Computed values

At the HSE06 level, Bi on Hf's site in monoclinic HfO2 (space group P21/c) (charge 0, spin 1/2, about C1 symmetry, nucleus: O with 3 Hf at 2.15 to 2.23 Å and 1 Bi at 2.29 Å, 2.29 Å from the atom with the most spin) (remark: this charge is never the stable one) shows a ¹⁷O A_iso of -26.0 MHz, an anisotropic ¹⁷O hyperfine coupling constant b (A∥ = a + 2b) of -15.0 MHz, a nuclear quadrupole coupling constant of ¹⁷O of -1.76 MHz, a quadrupolar asymmetry parameter η_Q of 0.37, a Voronoi spin population of the atom of 0.091 electrons and a PAW-sphere s spin population of the atom of 0.004 electrons.
According to PBEsol on HSE06 geometries, Ti on Y's site in cubic Y2O3 (space group Ia-3) (charge +2, spin 1/2, on the Y site with 6 O at a mean 2.28 Å, about C1 symmetry, nucleus: O with 1 Ti at 1.94 Å and 3 Y at 2.41 to 2.51 Å, 2.98 Å from the atom with the most spin) has a ¹⁷O A_iso of -2.93 MHz, an anisotropic ¹⁷O hyperfine coupling constant b (A∥ = a + 2b) of -6.72 MHz, a nuclear quadrupole coupling constant of ¹⁷O of 1.77 MHz and a Voronoi spin population of the atom of 0.043 electrons.
At the r2SCAN on HSE06 geometries level, the N-N pair (N_O–N_O) in rutile GeO2 (space group #136) (charge -1, spin 1/2, about C1 symmetry, nucleus: O with 3 Ge at 1.85 to 1.91 Å, 2.71 Å from the atom with the most spin) (remark: in a test radical the isotropic part was over 25% off the all-electron value) shows a ¹⁷O A_iso of -3.22 MHz and an anisotropic ¹⁷O hyperfine coupling constant b (A∥ = a + 2b) of -2.69 MHz.
At the HSE06 level, Zr-site Pd (Pd_Zr) in m-ZrO2 (charge -1, spin 1/2, about C1 symmetry, nucleus: O with 3 Zr at 2.09 to 2.20 Å and 1 Pd at 2.25 Å, 2.25 Å from the atom with the most spin) shows a ¹⁷O A_iso of -73.1 MHz, an anisotropic ¹⁷O hyperfine coupling constant b (A∥ = a + 2b) of -16.2 MHz, a nuclear quadrupole coupling constant of ¹⁷O of -2.17 MHz, a quadrupolar asymmetry parameter η_Q of 0.19, a Voronoi spin population of the atom of 0.103 electrons and a PAW-sphere s spin population of the atom of 0.009 electrons.